Simulation summary

## lithium tetrahydroborate (LiBH4) (P42/n), (110) surface plane
DFT (r2SCAN) results
surface energy per unit area: 0.10 J/m^2

## C2 Hf8 N3(310) (C2/m)
DFT (r2SCAN) results
surface energy per unit area: 2.44 J/m^2

## Ca3 Ir2 Ni2 O12 Sr1 (Pnn2)
DFT (r2SCAN) results
density: 6.51 g/cm^3
energy relative to the most stable decomposition products: 17 meV atom⁻¹
cohesive energy: 5.21 eV/atom

## Bi4 O5 S1 (Pcc2)
r2SCAN+rVV10 results
density: 9.03 g/cm^3
energy relative to the most stable decomposition products: 19 meV atom⁻¹
cohesive energy: 3.96 eV/atom